Simulation summary

We ran r²SCAN+rVV10 on RbRu2O4F3 in No. 8 and found that its formation energy per atom is -1.67 eV per atom.